Relaxed structures from a DFT study of interstitial Ru at the 30° Shockley partial in Si (Fd-3m)

They can include metastable forms and reference structures, such as a clean host or a free molecule. Learned potentials proposed many of the starting structures, and made any amorphous part.

The defect in the dipole's cell (RuSi576, charge -1, net moment 1 μB), relaxed in r2SCAN:
577
Lattice="20.5541 -18.8822 0.9265 19.5229 18.8822 -0.7957 0 0 15.3992" pbc="T T T"
Si 11.989 9.021 -0.33
Si 27.567 9.826 -0.261
Si 16.502 5.886 -0.156
Si 25.386 6.67 -0.174
Si 25.363 9.02 -0.182
Si 14.235 9.791 -0.22
Si 14.259 12.151 -0.206
Si 21.023 2.741 -0.05
Si 16.553 3.531 -0.089
Si 23.232 3.53 -0.074
Si 23.175 5.882 -0.126
Si 18.728 6.666 -0.126
Si 18.707 9.023 -0.14
Si 20.93 9.807 -0.133
Si 20.936 12.165 -0.102
Si 16.496 12.949 -0.116
Si 23.156 12.949 -0.127
Si 23.191 15.306 -0.06
Si 16.541 15.308 -0.029
Si 18.79 16.106 -0.009
Si 12.38 -0.409 0.141
Si 14.552 0.39 0.066
Si 21.123 0.387 0.057
Si 25.752 -2.748 0.236
Si 30.21 -3.483 0.347
Si 12.421 -2.775 0.267
Si 10.286 -6.03 0.44
Si 10.283 -3.723 0.44
Si 30.294 -5.864 0.477
Si 8.047 -6.724 0.559
Si 5.875 -2.773 0.676
Si 32.441 -2.806 0.674
Si 5.95 -0.392 0.854
Si 3.785 0.407 0.948
Si 39.536 -0.407 1.079
Si 37.344 0.404 1.147
Si 4.06 2.761 1.168
Si 6.328 3.526 1.245
Si 6.372 5.889 1.318
Si 32.866 -0.533 1.36
Si 33.108 3.649 1.433
Si 33.127 5.98 1.481
Si 8.62 6.639 1.514
Si 28.703 6.72 1.612
Si 28.688 9.057 1.635
Si 10.862 9.822 1.565
Si 9.185 -0.622 1.72
Si 10.95 2.695 1.679
Si 30.925 2.848 1.663
Si 13.137 5.879 1.675
Si 26.509 5.895 1.738
Si 15.357 9.028 1.729
Si 24.357 2.744 1.849
Si 13.174 3.517 1.758
Si 26.557 3.541 1.788
Si 19.845 5.88 1.809
Si 15.369 6.667 1.754
Si 22.062 6.664 1.8
Si 22.038 9.017 1.789
Si 17.59 9.809 1.782
Si 24.254 9.8 1.753
Si 24.252 12.149 1.779
Si 17.605 12.168 1.813
Si 19.834 12.956 1.833
Si 28.863 -0.372 1.939
Si 24.487 0.39 1.934
Si 17.683 2.744 1.859
Si 19.901 3.526 1.864
Si 19.882 15.315 1.909
Si 22.108 16.107 1.889
Si 15.599 -0.398 2.039
Si 22.28 -0.398 1.971
Si 11.246 0.369 2.038
Si 17.805 0.392 2
Si 17.967 -16.109 2.103
Si 20.19 -15.313 2.088
Si 20.179 -3.532 2.108
Si 15.725 -2.751 2.127
Si 22.396 -2.751 2.11
Si 20.241 -12.956 2.157
Si 22.47 -12.175 2.17
Si 15.824 -12.145 2.212
Si 15.823 -9.798 2.234
Si 22.487 -9.816 2.196
Si 18.039 -9.018 2.195
Si 24.718 -9.039 2.239
Si 18.016 -6.667 2.179
Si 24.709 -6.676 2.215
Si 13.569 -5.901 2.246
Si 20.234 -5.886 2.166
Si 13.527 -3.549 2.193
Si 26.898 -3.524 2.202
Si 26.939 -5.89 2.287
Si 9.168 -2.881 2.331
Si 29.119 -2.707 2.261
Si 30.959 0.579 2.259
Si 29.19 -9.865 2.393
Si 11.386 -9.058 2.354
Si 11.374 -6.721 2.376
Si 31.43 -6.685 2.439
Si 6.941 -5.955 2.504
Si 33.501 -3.676 2.537
Si 33.691 -5.971 2.64
Si 6.96 -3.617 2.551
Si 7.255 0.366 2.702
Si 36.095 -2.761 2.86
Si 2.712 -0.406 2.866
Si 0.521 0.398 2.922
Si 36.334 -0.384 3.094
Si 34.159 0.696 3.143
Ru 34.139 -1.559 3.236
Si 7.476 2.706 3.153
Si 34.214 2.976 3.358
Si 32.026 6.729 3.436
Si 9.747 3.433 3.535
Si 29.802 3.712 3.541
Si 9.753 5.824 3.474
Si 29.79 6.023 3.545
Si 11.992 9.03 3.522
Si 11.989 6.65 3.572
Si 14.233 9.817 3.642
Si 27.583 9.811 3.589
Si 14.319 2.737 3.725
Si 27.663 2.765 3.713
Si 16.496 5.883 3.695
Si 23.186 5.882 3.722
Si 18.723 6.665 3.725
Si 25.397 6.673 3.672
Si 18.706 9.023 3.71
Si 25.369 9.024 3.667
Si 20.93 9.809 3.716
Si 14.261 12.186 3.674
Si 20.943 12.167 3.746
Si 16.507 12.95 3.749
Si 23.166 12.952 3.72
Si 27.717 0.398 3.833
Si 21.032 2.742 3.798
Si 16.546 3.526 3.763
Si 23.241 3.528 3.772
Si 16.589 15.305 3.842
Si 23.214 15.31 3.786
Si 18.96 -0.394 3.915
Si 25.539 -0.395 3.905
Si 14.44 0.388 3.946
Si 21.166 0.389 3.893
Si 18.812 16.11 3.865
Si 21.272 -16.114 4.006
Si 23.514 -15.321 4.027
Si 19.057 -2.747 4.022
Si 12.227 -0.426 4.047
Si 16.934 -15.262 4.063
Si 23.575 -12.962 4.098
Si 16.936 -12.917 4.123
Si 19.153 -12.146 4.092
Si 19.154 -9.796 4.118
Si 21.376 -9.021 4.118
Si 21.355 -6.667 4.1
Si 16.903 -5.887 4.106
Si 23.58 -5.892 4.124
Si 16.849 -3.536 4.051
Si 23.527 -3.536 4.057
Si 12.414 -2.772 4.124
Si 25.746 -2.744 4.092
Si 25.816 -12.188 4.16
Si 25.843 -9.82 4.178
Si 14.713 -9.022 4.17
Si 14.692 -6.674 4.159
Si 28.095 -6.662 4.237
Si 30.357 -3.455 4.238
Si 12.507 -9.824 4.252
Si 28.082 -9.041 4.29
Si 10.243 -5.91 4.297
Si 30.332 -5.841 4.328
Si 10.223 -3.55 4.303
Si 8.045 -6.725 4.411
Si 5.917 -2.792 4.518
Si 6.13 -0.429 4.641
Si 32.612 -2.717 4.668
Si 30.978 0.613 4.715
Si 3.923 0.391 4.751
Si 39.5 -0.402 4.977
Si 4.082 2.756 5.007
Si 33.023 -0.384 5.093
Si 37.319 0.435 5.051
Si 6.345 3.52 5.078
Si 6.385 5.889 5.159
Si 33.117 3.673 5.323
Si 30.935 2.865 5.376
Si 33.134 5.998 5.355
Si 8.631 6.647 5.359
Si 10.876 9.846 5.418
Si 10.923 2.681 5.544
Si 13.128 5.868 5.528
Si 28.701 6.72 5.51
Si 28.689 9.058 5.509
Si 13.159 3.501 5.613
Si 26.55 3.545 5.637
Si 26.504 5.898 5.595
Si 15.363 6.66 5.604
Si 22.065 6.664 5.645
Si 15.356 9.022 5.577
Si 22.038 9.016 5.636
Si 17.592 9.8 5.635
Si 24.253 9.798 5.602
Si 24.249 12.146 5.633
Si 29.012 -0.35 5.685
Si 17.688 2.744 5.704
Si 24.352 2.745 5.707
Si 19.904 3.528 5.711
Si 19.847 5.882 5.655
Si 17.613 12.158 5.665
Si 19.842 12.954 5.682
Si 22.136 16.107 5.739
Si 15.634 -0.399 5.843
Si 22.254 -0.399 5.849
Si 17.83 0.393 5.819
Si 24.452 0.391 5.825
Si 19.914 15.313 5.761
Si 20.193 -15.303 5.949
Si 17.967 -16.086 5.987
Si 20.243 -12.947 6.012
Si 22.471 -12.165 6.024
Si 22.491 -9.806 6.048
Si 18.041 -9.015 6.048
Si 18.015 -6.664 6.035
Si 20.232 -5.885 6.019
Si 13.532 -3.553 6.042
Si 20.176 -3.532 5.96
Si 26.927 -3.505 6.045
Si 15.729 -2.752 5.967
Si 22.392 -2.752 5.962
Si 11.089 0.35 5.988
Si 15.831 -12.136 6.065
Si 15.825 -9.791 6.088
Si 24.724 -9.028 6.091
Si 24.72 -6.665 6.063
Si 13.574 -5.904 6.088
Si 26.954 -5.874 6.132
Si 29.167 -2.689 6.095
Si 29.203 -9.852 6.242
Si 11.386 -9.06 6.182
Si 11.377 -6.725 6.177
Si 31.448 -6.654 6.297
Si 9.142 -2.872 6.31
Si 6.935 -5.958 6.359
Si 6.942 -3.621 6.43
Si 33.693 -5.896 6.513
Si 33.723 -3.528 6.579
Si 35.986 -2.756 6.663
Si 2.786 -0.405 6.669
Si 0.595 0.4 6.736
Si 7.09 0.394 6.656
Si 36.156 -0.391 6.939
Si 9.141 -0.619 6.964
Si 7.447 2.724 7.023
Si 33.957 0.449 7.076
Si 34.172 2.805 7.201
Si 9.746 5.831 7.327
Si 32.024 6.743 7.299
Si 9.732 3.442 7.391
Si 29.858 3.545 7.384
Si 29.833 5.908 7.394
Si 11.985 6.65 7.422
Si 11.994 9.03 7.37
Si 27.568 9.824 7.439
Si 16.503 5.884 7.542
Si 25.386 6.67 7.524
Si 25.363 9.019 7.517
Si 14.236 9.807 7.49
Si 14.26 12.173 7.508
Si 27.86 0.416 7.623
Si 14.333 2.736 7.57
Si 21.023 2.741 7.648
Si 27.668 2.763 7.556
Si 16.554 3.529 7.61
Si 23.231 3.53 7.623
Si 23.176 5.883 7.573
Si 18.729 6.664 7.576
Si 18.709 9.02 7.563
Si 20.932 9.806 7.567
Si 20.939 12.163 7.599
Si 23.16 12.948 7.574
Si 16.499 12.959 7.583
Si 23.201 15.305 7.648
Si 25.644 -0.393 7.724
Si 16.55 15.323 7.651
Si 18.798 16.107 7.69
Si 12.38 -0.409 7.84
Si 18.917 -0.397 7.776
Si 14.553 0.389 7.765
Si 21.122 0.388 7.753
Si 21.294 -16.113 7.851
Si 16.869 -15.29 7.923
Si 23.532 -15.321 7.868
Si 23.584 -12.961 7.943
Si 19.136 -12.162 7.945
Si 21.357 -6.669 7.949
Si 16.838 -3.533 7.902
Si 23.534 -3.532 7.902
Si 19.045 -2.749 7.872
Si 25.761 -2.745 7.933
Si 16.913 -12.938 7.98
Si 25.826 -12.191 8.005
Si 19.149 -9.807 7.969
Si 25.847 -9.821 8.026
Si 14.706 -9.023 8.024
Si 21.372 -9.026 7.969
Si 14.681 -6.676 8.013
Si 16.892 -5.886 7.958
Si 23.583 -5.89 7.972
Si 12.422 -2.776 7.966
Si 12.489 -9.799 8.111
Si 28.085 -9.037 8.139
Si 28.092 -6.655 8.088
Si 10.287 -6.032 8.141
Si 10.284 -3.724 8.14
Si 30.334 -3.438 8.112
Si 30.328 -5.831 8.184
Si 8.048 -6.726 8.259
Si 5.882 -2.773 8.381
Si 32.607 -2.715 8.507
Si 5.955 -0.392 8.556
Si 3.792 0.409 8.651
Si 39.551 -0.406 8.777
Si 37.358 0.395 8.83
Si 4.065 2.765 8.869
Si 6.333 3.531 8.945
Si 32.833 -0.378 9
Si 6.378 5.895 9.018
Si 33.119 3.618 9.161
Si 33.133 5.956 9.198
Si 8.627 6.649 9.213
Si 28.703 6.718 9.315
Si 28.688 9.057 9.337
Si 10.877 9.841 9.267
Si 9.187 -0.622 9.42
Si 10.951 2.694 9.378
Si 30.912 2.872 9.358
Si 13.138 5.878 9.373
Si 26.507 5.897 9.438
Si 15.36 9.021 9.425
Si 24.354 2.745 9.548
Si 13.175 3.516 9.457
Si 26.553 3.543 9.485
Si 19.846 5.877 9.509
Si 15.371 6.661 9.451
Si 22.063 6.663 9.5
Si 22.039 9.016 9.489
Si 17.589 9.811 9.481
Si 24.255 9.798 9.453
Si 24.254 12.147 9.48
Si 17.603 12.173 9.512
Si 19.834 12.954 9.532
Si 28.836 -0.376 9.636
Si 24.48 0.391 9.629
Si 17.684 2.741 9.557
Si 19.902 3.524 9.565
Si 19.879 15.312 9.609
Si 22.108 16.106 9.591
Si 15.599 -0.398 9.739
Si 22.274 -0.399 9.669
Si 11.248 0.369 9.737
Si 17.805 0.391 9.699
Si 17.965 -16.115 9.811
Si 20.19 -15.318 9.789
Si 20.172 -3.534 9.804
Si 15.725 -2.751 9.827
Si 22.387 -2.752 9.802
Si 20.24 -12.96 9.858
Si 22.469 -12.177 9.87
Si 15.821 -12.147 9.92
Si 15.82 -9.8 9.939
Si 22.486 -9.817 9.896
Si 18.037 -9.021 9.896
Si 24.719 -9.039 9.939
Si 18.014 -6.669 9.88
Si 24.708 -6.677 9.913
Si 13.569 -5.9 9.947
Si 20.231 -5.888 9.865
Si 13.526 -3.548 9.894
Si 26.9 -3.525 9.899
Si 26.939 -5.889 9.985
Si 9.172 -2.881 10.032
Si 29.127 -2.707 9.969
Si 30.9 0.61 9.97
Si 29.201 -9.851 10.093
Si 11.384 -9.054 10.063
Si 11.373 -6.718 10.08
Si 31.45 -6.658 10.145
Si 6.943 -5.957 10.205
Si 33.701 -5.905 10.347
Si 6.966 -3.618 10.253
Si 33.74 -3.538 10.413
Si 7.259 0.366 10.403
Si 36.011 -2.775 10.52
Si 2.714 -0.406 10.567
Si 0.523 0.397 10.624
Si 36.289 -0.419 10.753
Si 34.121 0.373 10.86
Si 7.478 2.706 10.853
Si 34.198 2.758 11.033
Si 32.029 6.718 11.142
Si 9.748 3.432 11.234
Si 9.753 5.823 11.172
Si 11.992 9.025 11.22
Si 29.798 3.712 11.25
Si 29.789 6.022 11.251
Si 11.989 6.645 11.27
Si 14.234 9.802 11.335
Si 27.582 9.81 11.29
Si 14.32 2.736 11.424
Si 27.656 2.77 11.411
Si 16.499 5.877 11.392
Si 23.185 5.881 11.422
Si 18.723 6.664 11.423
Si 25.396 6.673 11.373
Si 18.706 9.021 11.407
Si 25.369 9.023 11.368
Si 20.93 9.808 11.415
Si 14.252 12.167 11.356
Si 20.942 12.166 11.446
Si 16.49 12.954 11.442
Si 23.166 12.951 11.42
Si 27.695 0.403 11.529
Si 21.032 2.741 11.498
Si 16.548 3.521 11.461
Si 23.24 3.527 11.473
Si 16.531 15.316 11.533
Si 23.214 15.309 11.485
Si 18.96 -0.395 11.615
Si 25.522 -0.398 11.603
Si 14.441 0.387 11.646
Si 21.165 0.388 11.594
Si 18.777 16.104 11.551
Si 21.273 -16.117 11.707
Si 23.515 -15.323 11.727
Si 23.507 -3.543 11.746
Si 19.056 -2.748 11.722
Si 12.227 -0.426 11.747
Si 16.882 -15.317 11.761
Si 16.916 -12.959 11.822
Si 23.574 -12.963 11.798
Si 19.134 -12.172 11.792
Si 19.143 -9.815 11.817
Si 21.366 -9.034 11.817
Si 21.346 -6.677 11.798
Si 16.902 -5.888 11.806
Si 23.57 -5.899 11.821
Si 16.848 -3.536 11.751
Si 12.416 -2.771 11.825
Si 25.719 -2.749 11.775
Si 25.816 -12.189 11.859
Si 25.841 -9.822 11.877
Si 14.711 -9.022 11.872
Si 14.691 -6.674 11.86
Si 28.087 -6.663 11.936
Si 12.508 -9.831 11.956
Si 28.081 -9.043 11.99
Si 10.241 -5.906 11.998
Si 30.325 -5.845 12.029
Si 10.225 -3.547 12.005
Si 30.333 -3.456 11.957
Si 8.045 -6.725 12.113
Si 5.917 -2.792 12.217
Si 32.622 -2.74 12.325
Si 6.13 -0.43 12.34
Si 30.939 0.598 12.425
Si 3.922 0.389 12.452
Si 39.487 -0.408 12.67
Si 37.292 0.388 12.744
Si 4.081 2.753 12.707
Si 32.988 -0.419 12.762
Si 6.344 3.517 12.778
Si 6.383 5.885 12.858
Si 33.139 3.597 12.987
Si 33.141 5.941 13.041
Si 30.935 2.853 13.082
Si 8.629 6.641 13.058
Si 10.871 9.833 13.116
Si 10.922 2.68 13.243
Si 13.128 5.865 13.226
Si 28.7 6.719 13.214
Si 28.688 9.057 13.211
Si 13.159 3.499 13.311
Si 26.55 3.545 13.34
Si 26.503 5.898 13.296
Si 15.365 6.651 13.299
Si 22.064 6.664 13.346
Si 15.359 9.011 13.27
Si 22.037 9.016 13.336
Si 17.59 9.801 13.329
Si 24.253 9.797 13.302
Si 24.248 12.146 13.333
Si 28.975 -0.359 13.381
Si 17.688 2.744 13.405
Si 24.351 2.744 13.408
Si 19.904 3.527 13.411
Si 19.847 5.881 13.355
Si 17.606 12.161 13.36
Si 19.836 12.953 13.379
Si 22.12 16.107 13.428
Si 15.634 -0.398 13.544
Si 17.831 0.393 13.521
Si 24.45 0.39 13.529
Si 19.891 15.312 13.453
Si 20.177 -15.322 13.647
Si 22.252 -0.401 13.551
Si 17.949 -16.122 13.672
Si 20.231 -12.964 13.71
Si 22.461 -12.177 13.723
Si 22.482 -9.818 13.746
Si 18.037 -9.024 13.747
Si 18.013 -6.671 13.733
Si 20.229 -5.89 13.718
Si 13.534 -3.551 13.743
Si 20.173 -3.535 13.66
Si 26.871 -3.521 13.724
Si 15.731 -2.751 13.668
Si 22.388 -2.754 13.661
Si 11.088 0.349 13.687
Si 15.824 -12.152 13.759
Si 15.821 -9.803 13.785
Si 24.714 -9.039 13.789
Si 24.705 -6.677 13.761
Si 13.574 -5.902 13.788
Si 26.935 -5.888 13.829
Si 29.085 -2.701 13.77
Si 29.197 -9.86 13.941
Si 11.384 -9.057 13.878
Si 11.376 -6.722 13.875
Si 31.435 -6.669 13.996
Si 9.142 -2.87 14.01
Si 6.934 -5.958 14.059
Si 6.942 -3.62 14.129
Si 33.686 -5.925 14.195
Si 33.71 -3.566 14.247
Si 35.967 -2.768 14.395
Si 2.774 -0.407 14.364
Si 0.58 0.394 14.436
Si 7.089 0.393 14.355
Si 9.14 -0.618 14.664
Si 36.137 -0.403 14.657
Si 7.446 2.723 14.723
Si 33.917 0.369 14.817
Si 34.155 2.746 14.903
Si 9.744 5.826 15.026
Si 32.026 6.735 14.973
Si 9.731 3.44 15.09
Si 29.866 3.537 15.093
Si 29.835 5.901 15.093
Si 11.983 6.644 15.121
Si 27.863 0.416 15.336
Si 14.333 2.737 15.271
Si 27.671 2.763 15.257
Si 25.647 -0.396 15.426
Si 21.286 -16.119 15.549
Si 18.918 -0.397 15.477
Si 16.85 -15.32 15.614
Si 23.525 -15.327 15.566
Si 23.577 -12.969 15.641
Si 19.127 -12.174 15.643
Si 21.353 -6.674 15.649
Si 16.841 -3.533 15.603
Si 23.528 -3.535 15.602
Si 19.049 -2.749 15.574
Si 16.903 -12.961 15.671
Si 25.818 -12.201 15.703
Si 19.143 -9.816 15.667
Si 25.835 -9.834 15.724
Si 14.707 -9.026 15.719
Si 21.367 -9.032 15.668
Si 14.682 -6.677 15.711
Si 16.893 -5.887 15.657
Si 23.579 -5.893 15.672
Si 12.49 -9.805 15.797
Si 28.071 -9.057 15.838
Si 28.068 -6.682 15.785
